DFT results

HSE06 hybrid DFT gives As on Si's site in diamond cubic Si (space group Fd-3m) (in its lowest form at each charge) an isotropic elastic dipole in charge state +1 with the Fermi level at the VBM (positive for lattice expansion) of 1.4 eV.
r2SCAN meta-GGA predicts that interstitial O in Al (space group Fm-3m) (in the lowest form on its migration path) (remark: the same calculation in PBEsol missed its lab check) has a diagonal component of the isotropic elastic dipole tensor, P11 = P22 = P33 (positive for lattice expansion) of 5.4 eV.
DFT (PBEsol) gives interstitial Pd in zinc-blende SiGe (space group F-43m) (an ordered alloy, in the lowest form on its migration path) (remark: not checked against measurements) a diagonal component of the isotropic elastic dipole tensor, P11 = P22 = P33 (charge state 0, positive for lattice expansion) of 4.9 eV.
r2SCAN meta-GGA gives the Sc_{Rh} defect in face-centered cubic Rh (remark: the same calculation in PBEsol missed its lab check) a diagonal component of the isotropic elastic dipole tensor, P11 = P22 = P33 (positive for lattice expansion) of 7.4 eV.